Computed values

r²SCAN predicts that Ti3N2Cl2 [#166] has a volume of 13.9 A^3/atom.

r2SCAN+rVV10 predicts that MnAlSi [#123] has a volume of 11.8 A^3/atom.